Crystal & Space group & Theory & Remark & Result \\
\hline
Ba2As3P3 & Cm & HSE06 & - & polycrystalline shear modulus in the Voigt-Reuss-Hill approximation 23.19 GPa; VRH Young's modulus 58.62 GPa; mixing enthalpy with respect to C2/m BaP3 and C2/m BaAs3 37.33 meV/atom; Poisson's ratio from the Hill-averaged bulk and shear moduli 0.264; longitudinal acoustic velocity (polycrystalline average) 3.945 km/s; transverse elastic wave velocity in the polycrystal 2.234 km/s \\
Zr4NbZn3 & P4/mmm & SevenNet-0 (machine-learned potential) & doubtful: it relaxed to a cell whose proportions differ from the given one's by over 8% & polycrystalline shear modulus in the Voigt-Reuss-Hill approximation 10.63 GPa; VRH Young's modulus 30.79 GPa; elastic stiffness constant C11 105.2 GPa; elastic stiffness constant C12 98.79 GPa; elastic stiffness constant C13 94.41 GPa; elastic stiffness constant C33 101.4 GPa \\
MgAuIn & F-43m & MACE-MPA-0 (machine-learned potential) & - & polycrystalline shear modulus in the Voigt-Reuss-Hill approximation 17.74 GPa; VRH Young's modulus 47.82 GPa; elastic stiffness constant C11 71.66 GPa; elastic stiffness constant C12 42.72 GPa; elastic stiffness constant C44 20.33 GPa; Poisson's ratio from the Hill-averaged bulk and shear moduli 0.348 \\
CdSnPAs & I212121 & MACE-MPA-0 (machine-learned potential) & - & polycrystalline shear modulus in the Voigt-Reuss-Hill approximation 16.53 GPa; VRH Young's modulus 45.05 GPa; Poisson's ratio from the Hill-averaged bulk and shear moduli 0.363; longitudinal acoustic velocity (polycrystalline average) 3.900 km/s; transverse elastic wave velocity in the polycrystal 1.808 km/s; Debye temperature (elastic) 200.4 K \\
ordered Ta0.25Nb0.75Ni & I4mm & MACE-MPA-0 (machine-learned potential) & - & polycrystalline shear modulus in the Voigt-Reuss-Hill approximation 52.12 GPa; VRH Young's modulus 140.2 GPa; highest Γ-point phonon frequency of the simulation cell 164.3 cm-1; mixing enthalpy with respect to P4/nmm TaNi and P4/nmm NbNi -5.816 meV/atom; Poisson's ratio from the Hill-averaged bulk and shear moduli 0.345; longitudinal acoustic velocity (polycrystalline average) 4.707 km/s \\
Mo4Ru5Rh3Co4 & Fmm2 & PET-OMat-S (machine-learned potential) & - & polycrystalline shear modulus in the Voigt-Reuss-Hill approximation 136.8 GPa; VRH Young's modulus 346.8 GPa; highest Γ-point phonon frequency of the simulation cell 248.8 cm-1; mixing enthalpy with respect to Pmm2 MoRu2Co and Pmm2 MoRh2Co -9.257 meV/atom; Poisson's ratio from the Hill-averaged bulk and shear moduli 0.268; longitudinal acoustic velocity (polycrystalline average) 6.236 km/s \\
Zn6Se4TeS & C222 & Stillinger-Weber (force field) & - & polycrystalline shear modulus in the Voigt-Reuss-Hill approximation 31.09 GPa; VRH Young's modulus 81.39 GPa; highest Γ-point phonon frequency of the simulation cell 415.1 cm-1; mixing enthalpy with respect to I-4m2 Zn3Se2Te and I-4m2 Zn3Se2S 5.149 meV/atom; Poisson's ratio from the Hill-averaged bulk and shear moduli 0.309; longitudinal acoustic velocity (polycrystalline average) 4.671 km/s \\
Mg3ZnAg2F10 & Cm & PBEsol & - & polycrystalline shear modulus in the Voigt-Reuss-Hill approximation 24.37 GPa; VRH Young's modulus 65.83 GPa; highest Γ-point phonon frequency of the simulation cell 498.1 cm-1; mixing enthalpy with respect to Cmcm Mg2AgF5 and Cmcm Zn2AgF5 0.198 meV/atom; Poisson's ratio from the Hill-averaged bulk and shear moduli 0.351; longitudinal acoustic velocity (polycrystalline average) 4.860 km/s \\
NiAl2 & Fm-3m & MACE-MPA-0 (machine-learned potential) & - & polycrystalline shear modulus in the Voigt-Reuss-Hill approximation 51.58 GPa; VRH Young's modulus 133.5 GPa; elastic stiffness constant C11 171.6 GPa; elastic stiffness constant C12 76.07 GPa; elastic stiffness constant C44 54.30 GPa; Poisson's ratio from the Hill-averaged bulk and shear moduli 0.294 \\
CaRuRhAs2 & I-4m2 & PET-OMAD-S (machine-learned potential) & doubtful: it relaxed to a cell whose proportions differ from the given one's by over 8% & polycrystalline shear modulus in the Voigt-Reuss-Hill approximation 49.04 GPa; VRH Young's modulus 126.3 GPa; elastic stiffness constant C11 198.0 GPa; elastic stiffness constant C12 78.02 GPa; elastic stiffness constant C13 63.52 GPa; elastic stiffness constant C33 119.3 GPa \\
Ga4TeSeS2 & Pm & PET-OMat-S+D3(BJ) (machine-learned potential) & - & polycrystalline shear modulus in the Voigt-Reuss-Hill approximation 19.10 GPa; VRH Young's modulus 47.34 GPa; Poisson's ratio from the Hill-averaged bulk and shear moduli 0.239 \\
RbK3Na2Li2Te4 & Fmm2 & PET-OMat-S (machine-learned potential) & - & polycrystalline shear modulus in the Voigt-Reuss-Hill approximation 9.46 GPa; VRH Young's modulus 24.02 GPa; highest Γ-point phonon frequency of the simulation cell 255.8 cm-1; mixing enthalpy with respect to P-4m2 K2NaLiTe2 and P-4m2 Rb2NaLiTe2 2.111 meV/atom; Poisson's ratio from the Hill-averaged bulk and shear moduli 0.270; longitudinal acoustic velocity (polycrystalline average) 3.091 km/s \\
Mn6Sn2CN & C2/m & SevenNet-l3i5 (machine-learned potential) & - & polycrystalline shear modulus in the Voigt-Reuss-Hill approximation 68.04 GPa; VRH Young's modulus 180.9 GPa; highest Γ-point phonon frequency of the simulation cell 675.8 cm-1; mixing enthalpy with respect to Cmcm Mn3SnN and Cmcm Mn3SnC -9.622 meV/atom; Poisson's ratio from the Hill-averaged bulk and shear moduli 0.330; longitudinal acoustic velocity (polycrystalline average) 5.786 km/s \\
CaMgSb & I4/mmm & PET-OMat-S (machine-learned potential) & - & polycrystalline shear modulus in the Voigt-Reuss-Hill approximation 28.59 GPa; VRH Young's modulus 69.90 GPa; elastic stiffness constant C11 77.47 GPa; elastic stiffness constant C12 35.59 GPa; elastic stiffness constant C13 16.06 GPa; elastic stiffness constant C33 87.97 GPa \\
PdAuAg4 & C2/m & EAM (force field) & - & polycrystalline shear modulus in the Voigt-Reuss-Hill approximation 36.84 GPa; VRH Young's modulus 100.6 GPa; Poisson's ratio from the Hill-averaged bulk and shear moduli 0.366; longitudinal acoustic velocity (polycrystalline average) 3.751 km/s; transverse elastic wave velocity in the polycrystal 1.725 km/s; Debye temperature (elastic) 227.7 K \\
LiCuAg2ZrSe4 & P-42m & SevenNet-0 (machine-learned potential) & - & polycrystalline shear modulus in the Voigt-Reuss-Hill approximation 13.19 GPa; VRH Young's modulus 35.13 GPa; highest Γ-point phonon frequency of the simulation cell 234.9 cm-1; Poisson's ratio from the Hill-averaged bulk and shear moduli 0.331; longitudinal acoustic velocity (polycrystalline average) 3.206 km/s; transverse elastic wave velocity in the polycrystal 1.610 km/s \\